Calculated properties

crystal; space group; case; theory; remark; result
wurtzite AlN; P63mc; Sc_Al-Y_Al, charge -1, spin 1/2, about C1 symmetry, nucleus: N with 4 Al at 1.87 to 1.93 Å, 3.62 Å from the atom with the most spin; HSE06; -; "isotropic ¹⁴N hfcc 15.0 MHz; axial part b of the ¹⁴N hyperfine interaction (A∥ = a_iso + 2b) 0.87 MHz; atomic spin population (Voronoi partitioning) 0.036 electrons; l = 0 projected spin population in the atom's PAW sphere 0.005 electrons; integrated p spin density inside the atomic PAW sphere 0.010 electrons"
α-GaN; -; Ca_Ga-In_Ga, charge +1, spin 1, about Cs symmetry, nucleus: N with 3 Ga at 1.96 to 1.99 Å and 1 Ca at 2.26 Å, with the most spin, mean of 2 alike; r²SCAN on HSE06 geometries; in a test radical the isotropic part was over 25% off the all-electron value; "isotropic ¹⁴N hfcc 18.6 MHz; axial part b of the ¹⁴N hyperfine interaction (A∥ = a_iso + 2b) 13.7 MHz"